Simulation summary

At the transition-state theory on r2SCAN+rVV10 with PBEsol's prefactor level, a single Al adatom at an A step (with a square microfacet) of Hf(0001) (remark: this method missed its lab check on barriers; the slab's magnetism may be an artefact) shows a rate per path of hopping along the step's foot (25 °C) of 1500 s⁻¹, a rate per path of hopping along the step's foot (100 °C) of 130000 s⁻¹, a rate per path of hopping along the step's foot (250 °C) of 2e+07 s⁻¹ and a rate per path of hopping along the step's foot (400 °C) of 3.4e+08 s⁻¹.